Task: estimate the r2SCAN result for fluorite-type In2Pt.
Answer: 300 K resistivity of 8-nm-wide square nanowires calculated with the r²SCAN functional 17.2 micro-ohm cm